{"formula": "Ni2GaAl", "sg": "P4/mmm", "case": "Si substituting for Ga, 12.5% Si", "xc": "GGA-PBE", "density of states within about 0.4 eV of the Fermi level [states/eV per atom]": 0.424}